compound	symmetry	case	functional	E_form [eV per atom]
double perovskite La₂FeCrO₆	R-3, No. 148	-	PBE	-2.58
Sc2H	Pmc21	-	PBE	-0.33
U3TiSb5	P63/mcm	-	PBEsol	-0.34
monoclinic Y₃SnBr₅	C2/m, No. 12	-	r2SCAN+rVV10	-1.75
monoclinic Mn₂(CO₃)(SeO₃)	Pc, No. 7	-	r2SCAN+U	-1.58
monoclinic RbAgBr₄	P2₁/c, No. 14	-	r2SCAN+rVV10	-0.81
trigonal SrOs₂O₆	P-31m, No. 162	-	HSE06	-1.51
cubic Rb₂GeCl₆	Fm-3m, No. 225	-	r2SCAN+rVV10	-1.71
orthorhombic Sr₂Ru₃RhSi₄	C222, No. 21	-	r²SCAN	-0.81
tetragonal BaNdMn₂O₅	P4/mmm, No. 123	-	r²SCAN	-2.78
SrMnIrO6	P312	-	r2SCAN+U	-1.81
triclinic PaNbO₄Cl₂	P-1, No. 2	non-spin-polarized	r2SCAN+rVV10	-2.93
Mn2Co3IrSi2	P-4m2	-	r²SCAN	-0.52
trigonal ScHfN₂Cl	P3m1, No. 156	-	r2SCAN+rVV10	-2.12
orthorhombic RhZnSi	Pnma, No. 62	non-spin-polarized	r²SCAN	-0.50
rhombohedral NiTcO₃	R-3, No. 148	-	r2SCAN+U	-1.48